First-principles data

Compound; Symmetry; Case; Functional; Remark; Static permittivity; expt.
tetragonal AlAsO4; #82; keeping the AlPO4 lattice; DFT-PBEsol; -; 4; -
trigonal ordered Ga0.25Al0.75N; #156; +3% biaxial strain in (0001), no Poisson relaxation; DFT-PBEsol; -; 10; -
cubic K2NaAlF6; #225; under biaxial strain of -1% in the (111) plane; DFT-PBEsol; -; 7; -
trigonal In2AlP2As; #156; -; DFT-PBE; doubtful; 14; -
3C-SiC; #216; +4.5% biaxial strain in (001), no Poisson relaxation; DFT-PBEsol; -; 11; unstrained SiC (3C, F-43m): static permittivity 9.7 (300 K)
tetragonal Cs2PdBr4; #123; -; DFT-PBEsol; -; 5; -
rhombohedral Zn3CdSnSiO8; #160; -; DFT-PBEsol; doubtful; 18; -
cubic CsZnF3; #221; -; DFT-r2SCAN; -; 10; -